Q: What does r2SCAN+rVV10 give for NiI2Br2 (space group C2/m, No. 12)?
A: The density is 5.50 g/cm3, the E_compound − E_competing phases is 102 meV/atom and the cohesive energy (E_coh) is 2.47 eV per atom.

Q: What does DFT (r2SCAN) give for Na2SnTeO6 (space group R3, No. 146)?
A: The ΔHf is -1.68 eV per atom.

Task: estimate the DFT (PBE) result for CaAgBi (space group P6_3mc, No. 186).
Answer: density 7.26 g/cm3, E_compound − E_competing phases -47 meV/atom, cohesive energy (E_coh) 2.89 eV per atom and density of states at the Fermi level 0.03 per eV per atom

Q: What does r2SCAN+rVV10 give for Fr2TeAt6 (space group P-3m1, No. 164)?
A: The ΔHf is -0.73 eV per atom.

Task: estimate the r2SCAN+U+rVV10 result for AgPdCrF6 (space group R3, No. 146).
Answer: mean atomic volume 13.6 Å³/atom

Q: What does r2SCAN+rVV10 give for Rb2LiWCl6 (space group Fm-3m, No. 225)?
A: The computed smallest direct gap is 2.19 eV.

Q: What does DFT (PBE) give for La2HfO2N2 (space group I4/mmm, No. 139)?
A: The mean atomic volume is 15.8 Å³/atom.

Q: What does hybrid DFT (HSE06) give for Li7Ag5Se6 (space group P1, No. 1)?
A: The computed bandgap energy is 1.78 eV.

Q: What does DFT (r2SCAN) give for RbHgF4 (space group Cmmm, No. 65)?
A: The maximum local moment m_max is 0.30 μB, the μ0M is 0.00 T and the energetic preference for ferromagnetism over the lowest-lying alternative ordering is -41 meV per magnetic atom.

Task: estimate the AFQMC on cohesion (with the RPA's size correction) result for BeBCN3 (space group P21).
Answer: AFQMC cohesive energy 6.06 eV per atom and ratio of the correlation contribution to the total cohesive energy 33 %

Task: estimate the r2SCAN+D3 result for iodine (space group I4/mmm, No. 139).
Answer: density 4.47 g/cm3, E_compound − E_competing phases 189 meV/atom and density of states at the Fermi level 1.53 per eV per atom
When I2 (Cmce) is measured, the density is 4.94 g/cm³.

Q: What does r2SCAN+rVV10 give for FeOBr (space group P21/c)?
A: The mean atomic volume is 20.7 Å³/atom.